Simulation summary

Crystal; Symmetry; Theory; Remark; Formation energy referenced to the P2/m phases of CaPb2SnTe4 and CaPb2SnS4 [meV/atom]
CaPb2SnTe2S2; P2/m; GGA-PBEsol; doubtful: the cell and its end members may not have kept one structure; 82.27